Calculated properties

Q: What does r2SCAN give for Mg₄Pt₁₅Sn intermetallic in P4/mmm, tetragonal?
A: The energy of formation is -0.58 eV per atom.